crystal; symmetry; case; measured; method; remark; result
Cd3SnSe4; I4/mmm, tetragonal; -; -; DFT-LDA; -; density of states within about 0.2 eV of the Fermi energy 0.168 states/eV per atom
VSi2C3; Cmc21, orthorhombic; -; -; TM; doubtful: it includes the strain energy of another functional's geometry; E_form -0.03 eV per atom
Zn3STe2; C222, orthorhombic; -; -; r²SCAN; -; calculated lowest direct bandgap 0.901 eV
ordered In0.625Ga0.375N; C222, orthorhombic; -; -; PET-OMat-S (machine-learned potential); -; E_form 0.19 eV per atom
Ba5V5O14; P-3m1; at 8 GPa; -; GGA-PBEsol; doubtful; volume per atom 13.1 Å³ per atom
Ir2Co8NiPt; C2; -; -; MS-B86bl; doubtful: it includes the strain energy of another functional's geometry; E_form 0.00 eV per atom
LaCoGa5; P4/mmm; -; -; DFT-LDA; -; density of states within about 0.2 eV of the Fermi energy 0.365 states/eV per atom
AgNCO; P21/m, monoclinic; -; -; r2SCAN+D3(BJ); doubtful; orientationally averaged effective hole mass (harmonic average) 1.574 mₑ
CoNa2S2; Ibam, orthorhombic; -; -; rMS-RPBEl; -; magnetic moment 0.60 μB per atom
CuSrO2; Cmmm, orthorhombic; -; CuSrO2 (Cmcm): density 5.32 g/cm³ (single crystal, X-ray density); r²SCAN; -; "density 5.378 g/cc; mean nearest-neighbor separation 2.056 angstrom; a-axis lattice constant 7.370 angstrom; lattice parameter b 9.639 angstrom; lattice parameter c 3.184 angstrom; mean distance between the Cu site and its first-shell neighbors 1.930 angstrom"
CaSeO4; I41/a, tetragonal; -; -; r²SCAN; -; m_e* 0.55 mₑ
LiAg2SbSe4; I-4; -; -; PET-MAD-S 1.6 (machine-learned potential); -; "shear modulus (VRH average) 10.82 GPa; Hill-averaged Young's modulus 29.60 GPa; elastic modulus C11 47.50 GPa; elastic modulus C12 36.76 GPa; elastic modulus C13 31.90 GPa; elastic modulus C33 42.36 GPa"
Sr2IrPt3In4; P-4m2; -; -; GGA-PBEsol; -; bulk modulus B 94 GPa
rhombohedral Al4C3; -; +1.2% shear, axes [1-100] and [11-20]; -; HSE; -; "mean nearest-neighbor separation 1.958 angstrom; shortest Al–X distance (X in the first shell) 1.912 angstrom; d_max from Al to its first coordination shell 2.178 angstrom"
RuKO3; R-3, rhombohedral; -; -; r2SCAN+rVV10; doubtful: it includes the strain energy of another functional's geometry; E_form -1.40 eV per atom
Ga5NiU; P4/mmm, tetragonal; -; -; r²SCAN; "not the ground state; doubtful"; magnetic moment 0.33 μB per atom
Co6RhAg3; P3m1, trigonal; -; -; MACE-MPA-0 (machine-learned potential); -; volume per atom 13.6 Å³ per atom
MgMnRh2; Fm-3m; -; -; LAK; not the ground state; "density of states within about 0.2 eV of the Fermi energy 0.817 states/eV per atom; mean carrier speed at the Fermi energy 3.580 10⁵ m/s; spin polarization around the Fermi energy 42.78 %; largest single-site spin moment (m_max) 3.975 Bohr magnetons"
ZrP12; Fm-3m, cubic; -; -; HISS; -; density of states within about 0.4 eV of the Fermi energy 0.588 states/eV per atom
IrMg2Ca; Cmcm, orthorhombic; -; -; HSE; doubtful: it includes the strain energy of another functional's geometry; E_form -0.37 eV per atom
ordered In0.6Al0.4P0.6As0.4; R3m, rhombohedral; at p = 1 GPa; -; HSE; -; calculated energy gap 1.55 eV
O; R-3m; at 1.5 GPa; -; r2SCAN+D3(BJ); -; "largest single-site spin moment (m_max) 0.833 Bohr magnetons; median photon energy of the optical transitions 15.14 eV"
In3Te4; R-3m; +3% uniaxial strain along [0001]; -; r2SCAN+D3(BJ); -; average lateral strain -0.363 %
NaMg2AlSe4; I-42m; -; -; PET-OMat-S (machine-learned potential); -; lowest Γ-point phonon frequency excluding acoustic modes (imaginary reported as negative) 63.21 1/cm
AuPt4Hf5; P4/mmm, tetragonal; -; -; PET-OMat-S (machine-learned potential); -; bulk modulus B 171 GPa
GaMgCo2Ir2Ti2; P-4m2, tetragonal; -; -; PET-OMat-S (machine-learned potential); -; volume per atom 13.9 Å³ per atom
L12 SnPt3; Pm-3m, cubic; -; -; GGA-PBEsol; doubtful: two programs disagree under PBEsol; 193 nm refractive index 1.826
Rh7Ti; Fm-3m, cubic; -; -; HSE; -; calculated energy gap 0.00 eV
Si2H2Cl4; P21/c; +1% uniaxial strain along [001]; -; HSE; doubtful; m_e* 1.69 mₑ
Sr3RuFe2O9; P-3m1; -; -; GGA-PBEsol; -; "a-axis lattice constant 5.448 angstrom; lattice parameter c 6.680 angstrom; density 5.993 g/cc; mean nearest-neighbor separation 2.083 angstrom"
ordered PbMg0.5Zn1.5S3; Pm, monoclinic; -; -; PBE0-1/3; -; calculated lowest direct bandgap 3.591 eV
FeTi2F9; P-3m1, trigonal; -; -; WC; -; "density of states within about 0.4 eV of the Fermi energy 0.500 states/eV per atom; spin polarization around the Fermi energy -90.90 %; largest single-site spin moment (m_max) 3.609 Bohr magnetons"